Computed values

Na on C's site in 4H-SiC (P63mc) (4H polytype, hexagonal (h) C site, charge +2, 1 unpaired electron, Na relaxed off the site, like an interstitial beside a vacancy, no free-carrier scattering, 1e20 defects/cm³) was studied in HSE06 (partly with r²SCAN force constants) + T-matrix and Boltzmann transport (remark: the same calculation in r2SCAN missed its lab check on dopants that give free carriers; the defect's scattering is probably a little low; leaves out scattering by the defect's spin or reorientation; may not be converged in the phonon mesh; from a small supercell, whose images affect the defect strongly; rough, as a distortion around the defect is nearly unstable), where its in-plane (⊥ c) lattice thermal conductivity at 300 K equals 142 W/m-K and its κL ∥ c at 300 K equals 136 W/m-K. An O atom (bonded to 1 In, 1 Ga and 1 Zn at 1.87 to 2.12 Å) in amorphous In-Ga-Zn-O (In:Ga:Zn = 2:1:2) (defect-free, melt-quenched sample 5) was studied in HSE06 on r²SCAN geometries (remark: such values missed their lab check; a learned potential made the glass), where its ¹⁷O quadrupolar coupling constant C_Q equals 5.78 MHz. Within LAK on r²SCAN geometries, an In atom (bonded to 5 O; to 6 O without the defect; 2.36 Å from the defect) at an O vacancy (charge +2; the missing O was bonded to 4 In; nearest metals In at 2.2 Å, In at 2.4 Å, In at 2.7 Å, In at 2.7 Å and In at 3.3 Å) in amorphous In-Ga oxide (In:Ga = 3:1) (remark: such values missed their lab check, which had only other elements; a learned potential made the glass; includes a lasting rearrangement of the glass) is found to have a ¹¹⁵In nuclear quadrupole coupling constant (C_Q) of 284 MHz. Within optB88-vdW on rev-vdW-DF2 geometries, an ordered monolayer of the thiol C6HF5S (R-SH → RS* + H*, R = pentafluorophenyl, H* on a surface anion) on bare wurtzite ZnO(10-10) (remark: not checked against measurements; a small difference, which magnifies errors) is found to have a reaction energy ΔEr per molecule inserted into the monolayer (from 2.39 to 2.98 molecules/nm², negative if downhill) of -2.6 eV and a reaction energy ΔEr per molecule inserted into the monolayer (from 2.98 to 3.98 molecules/nm², negative if downhill) of -2.1 eV. Within TASK, near-interface As_In in a HfO2/InAs(001) stack with an In-terminated InAs surface (InAs side of interface 2 between the lower cation-terminated InAs(001) surface and HfO2, depth 0.9 Å, site bonded to 2 As and 2 O) (remark: one site in one model; shallow levels aren't counted) is found to have a stable defect charge at EF − EV = 0, with EV that of InAs of 2 e and a lowest-energy charge state with the Fermi level at the InAs CBM of 0.00 e. Within HSE06 ΔSCF on r²SCAN+rVV10 geometries, a surface Hf atom (bonded to 6 O, and to O of the adsorbate; 1.8 Å below the adsorbate-free surface's top heavy atom) beside the adsorbed product of the step O-H* + O-Ti(OiPr)3* → (O)2Ti(OiPr)2* + iPrOH (earlier: Ti(OiPr)4 binds at O-H and loses OiPr as iPrOH) on hydroxylated (-111) surface of monoclinic HfO2 with 2.3 terminal and 2.3 bridging OH groups per nm² (at a coverage of 0.76/nm²) (remark: its lab check passed, but had no case like this; its calibration, in a metal, may not carry over; the product may have lower forms; less sure for a transition metal in a compound) is found to have an EB(Hf 4f7/2) (adsorbate-free surface E_vac = 0, calibrated to one experimental line) of 21.41 eV. Within HSE06 (relaxed in HSE06), interstitial H in amorphous In-Zn oxide (In:Zn = 1:5) (150-atom sample no. 4, Fermi level at the conduction band minimum, against ½H2) (remark: a learned potential made the glass; the activation energy is too high, to judge by measurements) is found to have a formation plus migration energy for long-range diffusion, from the lowest-energy site, charge state +1 of -0.02 eV. Within LAK with a full core hole on r²SCAN geometries, an O atom (neighbours Ga at 1.86 Å (which has 4 O), Zn at 1.88 Å (4 O), Zn at 1.98 Å (4 O)) in InGaZnO4 in a low-density amorphous state at 5.53 g/cm³ (pristine, quenched model 5, 1 eV broadening, energies calibrated against the measured ZnO peak) (remark: not checked against measurements; a learned potential made the glass) is found to have a peak absorption cross section at the oxygen K edge (1st peak out of 4) of 0.94 Mb, a σ_abs at O K-edge peak 2 of 4 of 0.96 Mb, an O K-edge absorption cross section at the 3rd of 4 peaks of 0.61 Mb and an O K-edge XAS peak cross-section (peak 4 of 4) of 0.46 Mb. Within optB88-vdW//rev-vdW-DF2, SiI3OC(CH3)(CHC(CH3)(O)) adsorbed on Ni/Si-terminated NiSi(010) (axes b < a < c) (remark: the same calculation in rev-vdW-DF2 missed its lab check on binding energies; a lower, chelated state may have been missed) is found to have an adsorption free energy in the harmonic approximation at 200 °C and 10 Pa of -1.24 eV, an adsorption free energy in the harmonic approximation at 300 °C and 10 Pa of -0.89 eV and an adsorption free energy in the harmonic approximation at 400 °C and 10 Pa of -0.55 eV. The band of the O-H stretch of OH bonded to Si (one mode per cell) at the reacting site before the step O-MoOCl3* + H → O-MoOCl2* + HCl (earlier: MoOCl4 binds at O-H and loses Cl as HCl) on hydroxylated α-cristobalite SiO2(101) (single silanols, 4.9 OH/nm²) (1.6 nm² surface cell) was studied in rev-vdW-DF2 (remark: such values missed their lab check in r2SCAN+rVV10), where its harmonic normal-mode frequency equals 3677 cm^-1. the surface reaction Si3H8* + Cl* ⟶ SiH3SiH2SiH2* + HCl* over Si-terminated NiSi2(111) with 8.7 nm⁻² of preadsorbed Cl (supercell area of 1.15 nm²) was studied in optB88-vdW//rev-vdW-DF2 (remark: not checked against measurements; the surface itself rearranges; the layer rearranges into a higher form than its reference, and a lower one may exist), where its reaction energy relative to isolated adsorbed species, without coadsorbate interactions equals 0.73 eV. the second transition state for Ge–O bond cleavage by aqueous F⁻ in the SiGe cluster model Ge(SiH3)3-OH (3 further explicit waters, etchant at 1 mol/L, associative path; at this point: H transfer) was studied in ωB97M-V/SMD//B3LYP-D4, where its Wiberg bond index (WBI) for the Ge-O bond to the departing group equals 0.26, its q_IAO(central Ge) equals 0.36 e and its IAO charge q(O) of the leaving atom equals -0.82 e. Within r²SCAN+rVV10, an adjacent in-plane (C_S)2 pair in free-standing monolayer 2H-WS2 (remark: not checked against measurements) is found to have a formation energy when neutral (from graphite and α-S) of 7.57 eV. Within G0W0@ωB97X-D3(BJ)//ωB97X-D3(BJ), gaseous InMe3(NH3) (name: amminetrimethylindium) is found to have a binding energy of occupied level 1 counted down from the HOMO, degenerate levels counted once of 8.6 eV. Mo(100) with one Mo atom 1.4 Å below the surface replaced by Nb was studied in BEEF-vdW on rescaled rev-vdW-DF2 geometries (remark: the same calculation in rev-vdW-DF2 missed its lab check on pure metals), where its formation energy of substitutional Nb on the Mo site (referenced to the elemental solids) equals -0.22 eV and its energy change on moving the impurity to this site from an equivalent site 4.6 Å below the surface equals -0.01 eV. Within r²SCAN ΔSCF, F_O–Zn_Ga in monoclinic Ga2O3 (charge 0, on the O site with 3 Ga at 1.84 to 1.94 Å and the Ga site with 4 O at 1.84 to 1.87 Å, atom: Zn with 3 O at 1.87 to 1.90 Å and 1 F at 2.09 Å, part of the defect) (remark: such values missed their lab check, which had only other elements) is found to have a Zn 2p core-level shift with respect to Zn_Ga in the -1 charge state of 0.98 eV, an initial-state component of the Zn 2p XPS chemical shift, referenced to zinc substituting for gallium in the -1 charge state of 1.22 eV and a core-hole screening contribution to the Zn 2p binding-energy shift with respect to substitutional Zn_Ga with charge -1 of -0.24 eV. Within r²SCAN+rVV10, the band of the antisymmetric C-H stretch of CH3 bonded to Ru (2 modes per cell) at the reacting site after the step Pt(MeCp)Me3 → Pt(MeCp)Me2* + Me* on (2×2)-O/Ru(0001), 0.25 ML in hcp hollow sites (1.0 nm² surface cell) (remark: not checked against measurements; the product may have lower forms) is found to have an infrared intensity per cell for polarization perpendicular to the surface of 0.9 km/mol. C_B–Va_B in h-BN (#194) (at the measured lattice, charge -1, spin 1/2, about Cs symmetry, nucleus: N with 3 B at 1.44 to 1.50 Å, 2.47 Å from the atom with the most spin) was studied in PBEsol on HSE06 geometries, where its isotropic hyperfine parameter A_iso of ¹⁴N equals 8.94 MHz, its nitrogen-14 anisotropic hyperfine parameter (A∥ − a)/2 equals 1.35 MHz, its ¹⁴N NQCC equals 0.20 MHz and its net spin within the atom's Voronoi cell equals 0.022 electrons. Within G0W0@ωB97X-D3(BJ)//ωB97X-D3(BJ), gaseous WCl5(SMe2) (name: pentachloro(dimethyl sulfide)tungsten) (remark: not checked against measurements) is found to have a binding energy of occupied level 1 counted down from the HOMO, degenerate levels counted once of 8.3 eV, a binding energy of occupied level 2 counted down from the HOMO, degenerate levels counted once of 10.5 eV, a binding energy of occupied level 3 counted down from the HOMO, degenerate levels counted once of 10.6 eV, a binding energy of occupied level 4 counted down from the HOMO, degenerate levels counted once of 11.1 eV, a binding energy of occupied level 5 counted down from the HOMO, degenerate levels counted once of 11.3 eV and a binding energy of occupied level 6 counted down from the HOMO, degenerate levels counted once of 11.7 eV. Within PBEsol on HSE06 geometries, C_Ge–N_Ge in Ge (at the measured lattice, charge 0, spin 1/2, about C3v symmetry, nucleus: N with 3 Ge at 1.94 to 1.95 Å, part of the defect, 3.61 Å from the atom with the most spin) is found to have an isotropic hyperfine parameter A_iso of ¹⁴N of 6.78 MHz, a nitrogen-14 anisotropic hyperfine parameter (A∥ − a)/2 of 0.13 MHz, a ¹⁴N NQCC of -4.24 MHz and a net spin within the atom's Voronoi cell of 0.011 electrons. La–K co-substituted BaZrO3 perovskite, 1 La + 1 K on Ba sites in a 8-f.u. cell (stress-free P-4m2 structure, most stable ordering found, pseudocubic frame with a ≤ b ≤ c) was studied in DFT (LDA) (remark: not checked against measurements), where its unit-cell dimension a equals 4.109 Å, its b lattice parameter equals 4.109 Å, its c-axis lattice constant equals 4.155 Å, its volume per formula unit equals 70.17 Å³ and its mean bridging-anion bond angle between neighbouring octahedra equals 166.2 degrees. Within optB88-vdW on rev-vdW-DF2 geometries, an ordered monolayer of the thiol C11H22S (R-SH → RS* + H*, R = undec-10-enyl, H* on a surface anion) on pristine m-ZrO2(-111) (coverage 2.25 molecules nm⁻², 1 per surface cell) (remark: not checked against measurements) is found to have an average reaction energy per adsorbate (uncoated surface and gas as reference, negative = favourable) of -2.68 eV. Within harmonic transition-state theory on optB88-vdW//rev-vdW-DF2, the splitting of Al(C2H5)3* into Al(C2H5)2* and C2H5* on the aluminum-terminated (110) face of Al3Ta already carrying 5.0 adsorbed iodine atoms per square nanometer (supercell area of 1.4 nm²) (remark: the same calculation in rev-vdW-DF2 missed its lab check on clean surfaces' barriers; the saddle has no imaginary mode on a rigid slab; any barrier to entering the layer is left out; may be too fast, as any rise to the separated fragments isn't counted) is found to have a common logarithm of the reaction probability per surface collision from the gas phase at 300 °C, layer blocking not included of -0.7. The etch step (*Si)SiCl3 + Cl(g) → *Si• + SiCl4(g) (Cl• breaking the last Si-Si back bond; once the site has reacted with 2 Cl2) on Si0.5Ge0.5(100)-(2×1) slab with every dimer atom bonded to a single Cl (one Si at the site starts with bonds of 2.05, 2.06 and 2.06 Å to Cl and 2.46 Å to another Si, simulation cell of 1.22 nm²) was studied in HSE06-D3(BJ)//r²SCAN+rVV10 with a CCSD(T) cluster correction (remark: not checked against measurements; includes the strain of a crowded layer; one random arrangement of the alloy; without the halogen atom's spin-orbit coupling), where its adsorption energy of the unreacted molecule (negative = exothermic) equals -0.25 eV.